| compound | case | theory | remark | result |
|---|---|---|---|---|
| amorphous SiO2 terminated with free OH groups at 1.4 per nm² | etch step (*O)SiF3 + HF(g) + HF(g) → *OH + HF(g) + SiF4(g) (HF breaking the last Si-O back bond, with a second HF as the proton's relay; once the site has reacted with 2 HF), at the Si that starts bonded to F at 1.56, F at 1.57, F at 1.58 and O at 1.59 Å, whose 1.59 Å bond breaks, 1.45 nm² cell | HSE06-D3(BJ)//r²SCAN+rVV10 with a CCSD(T) cluster correction | not checked against measurements; one patch of a glass that a learned potential made; one site of one small amorphous model; the surface is metastable, as it has a lower form | pre-reaction coadsorption energy of the two molecules (negative values indicate binding) -1.08 eV; ΣE(isolated products) − ΣE(isolated reactants) 0.10 eV; energy change on forming the adsorbed products from the separated reactants -0.75 eV; product desorption energy (total for both gas molecules) 0.85 eV |
| amorphous Si3N4 with NH2 and NH surface densities of 4.3 and 4.3 nm⁻² | etch step (*N)3Si(NH2) + HF(g) + HF(g) → (*N)3SiF + HF(g) + NH3(g) (HF replacing NH2, with a second HF as the proton's relay), at the Si that starts bonded to N at 1.72, N at 1.75, N at 1.77 and N at 1.77 Å, whose 1.72 Å bond breaks, 1.16 nm² cell | rev-vdW-DF2//r²SCAN+rVV10 | not checked against measurements; a proton is already shared or passed in the adsorbed state; one patch of a glass that a learned potential made; one site of one small amorphous model; the surface is metastable, as it has a lower form | pre-reaction coadsorption energy of the two molecules (negative values indicate binding) -1.84 eV |